DFT results

compound	space group	theory	ρλ product along the least favorable axis [×10⁻¹⁶ Ω m²]
AuIn4S3	Pmmn	r2SCAN+rVV10	277